Simulation summary

PtOF2 (Pca21), (010) surface, ending in F over F and Pt, from the bulk band edges by DFT-HSE06 => EA 8.04 eV
Fe5O7 (C2/m), (10-1) surface, ending in half a plane of FeO over FeO and O by DFT-r2SCAN => work function 5.59 eV
carbon (No. 227), carbon self-interstitial complexed with substitutional germanium (C$_\text{i}$–Ge$_\text{C}$) by DFT-HSE06 => E(+1/0) - E$_{VBM}$ 0.95 eV, E$_{CBM}$ - E(+1/0) 4.35 eV, E(0/-1) - E$_{VBM}$ 3.05 eV, E$_{CBM}$ - E(0/-1) 2.25 eV
Ca2ScSbO6 (P21/c), self-trapped hole by DFT-r2SCAN => self-trapping energy E$_{ST}$ 0.64 eV, height of the level above the top of the valence band 1.76 eV, strain energy of the distorted lattice 1.12 eV, hopping energy barrier E$_{hop}$ 0.27 eV
YbFe2Ge2 (I4/mmm) by DFT-r2SCAN => formation energy per atom -0.38 eV per atom
C20H10F2N2O2 (P-1), S on F's site by DFT-HSE06 => E(0/-1) - E$_{VBM}$ 2.13 eV, E$_{CBM}$ - E(0/-1) 1.62 eV
intermetallic CeCoIn$_5$ (No. 123), (1 0 0) facet, terminated by a half-occupied layer of In, with CeCoIn$_2$ beneath by DFT-r2SCAN => average surface stress (f$_{xx}$ + f$_{yy}$)/2 (positive in tension) 0.8 N/m
strontium nickel fluoride (SrNiF$_6$) (No. 166), (11$\bar{2}$0) facet, terminated by 2 F, with SrNiF$_2$ beneath, from the bulk band edges by DFT-HSE06 => EA 7.02 eV
nickel rhodium selenide (NiRh$_3$Se$_8$) (No. 12) by r2SCAN+rVV10 => single-layer thickness (outermost atoms, center to center) 2.87 angstrom, center-to-center distance between adjacent layers in the bulk 5.02 angstrom, shortest distance between atoms in adjacent layers 3.17 angstrom
Cd$_2$SeS (No. 156), (10$\bar{1}$0) facet, CdS-terminated, with CdSe beneath, from the bulk band edges by DFT-HSE06 => EA 4.58 eV
Ge4SeS3 (P-1), (001) surface, ending in 2 Ge over SeS by r2SCAN+rVV10 => cleavage energy per unit area 31.4 meV Å⁻², average surface stress (f$_{xx}$ + f$_{yy}$)/2 (positive in tension) 0.0 N/m
magnesium amidoborane monoammoniate (No. 14), (1 0 0) facet, terminated by a half-occupied layer of H, with a half-occupied layer of H, N, a half-occupied layer of H and B beneath, from the bulk band edges by r2SCAN+rVV10 => ionisation energy 5.34 eV
titanium cobalt arsenide (TiCoAs) (No. 62), (1 0 0) facet, Ti-terminated, with Co beneath by DFT-r2SCAN => change in distance of the outermost Ti atoms from the slab midplane on relaxation -0.38 angstrom
baddeleyite-type hafnium oxide, strontium replacing hafnium complexed with carbon replacing oxygen (Sr$_\text{Hf}$–C$_\text{O}$) by DFT-HSE06 (remark: the host may rearrange around C_O–Sr_Hf(+1)) => total magnetic moment in charge state +1 1 μB
rutile SnO2 (P42/mnm), Al on Sn's site, in the growth that favours it most by r2SCAN with HSE06 band edges (remark: further charges may be stable) => E$_{form}$ (E$_F$ at midgap) 1.73 eV
Zr3N (Cmme), (010) surface, ending in 2 Zr over Zr2N by DFT-r2SCAN => work function 3.63 eV